compound, case, theory, remark, m_Hirshfeld(Al) [μ_B], M_tot [μ_B]
Al single atom on a free-standing 1H-WSe₂ monolayer with a single O-for-Se substitution in the top Se layer, where it lands from below, r2SCAN+rVV10, the spin state depends on the k-mesh, 0.00, 1
one Al atom on free-standing monolayer 1T-TiS2 with one S vacancy in the upper face, where it lands from below, r2SCAN+rVV10, the spin state depends on the k-mesh, 0.63, 4.92